## scission of surface-bound CH₃N(CH)NH₂ into surface-bound CH₃NCH and NH₂ on Ru(0001)
RPBE//rev-vdW-DF2 results
activation barrier from the adsorbed reactant: 0.19 eV

## bond scission step CF3C(O)CHC(CF3)O* → CF₃C(O)CC(CF₃)O* + H* on Rh(211), hfac: hexafluoroacetylacetonate
r2SCAN+rVV10//rev-vdW-DF2 results
remark: the same calculation in rev-vdW-DF2 missed its lab check; the slab's lower magnetic state isn't used
activation barrier from the adsorbed reactant: 1.16 eV

## surface reaction SiH₄_ads → SiH₃_ads + H_ads on tetragonal MoSi₂(110) terminated by both Mo and Si atoms
optB88-vdW//rev-vdW-DF2 results
remark: the same calculation in rev-vdW-DF2 missed its lab check
activation barrier from the adsorbed reactant: 0.02 eV
energy of the transition state relative to the gas-phase reactant: -1.11 eV

## reaction Ir(C2H4)2(acac)* → Ir(C2H4)(acac)* + C2H4* on Ir(111), acac: acetylacetonate
rev-vdW-DF2 results
remark: this method missed its lab check; it probably has a faster way to split; DFT didn't follow the whole path
activation barrier from the adsorbed reactant: 0.41 eV
energy of the transition state relative to the gas-phase reactant: -2.07 eV

## reaction Mo((CH3)3CN)(N(CH3)2)2* → Mo((CH3)3CN)(N(CH3)2)* + N(CH3)2* on Mo(321)
RPBE//rev-vdW-DF2 results
activation barrier from the adsorbed reactant: 0.22 eV

## the reaction Ti(N(CH3)2)2(NH)Cl* → Ti(N(CH3)2)2Cl* + NH* on N/Ti-terminated TiN(100)
r2SCAN+rVV10//rev-vdW-DF2 results
remark: the same calculation in rev-vdW-DF2 missed its lab check
activation barrier from the adsorbed reactant: 2.85 eV

## dissociation of adsorbed TiBr₄ into adsorbed TiBr₃ and Br on Si/Ti-terminated C54 TiSi₂(131) (a < b < c setting)
RPBE//rev-vdW-DF2 results
remark: it probably has a faster way to split
activation barrier from the adsorbed reactant: 0.08 eV
energy of the transition state relative to the gas-phase reactant: -1.63 eV

## the reaction AlH3Cl* → AlH2Cl* + H* on Al-terminated γ-TiAl(110)
optB88-vdW//rev-vdW-DF2 results
remark: the same calculation in rev-vdW-DF2 missed its lab check; a bond is so stretched that an adsorbate may be little more than its pieces
activation barrier from the adsorbed reactant: 0.18 eV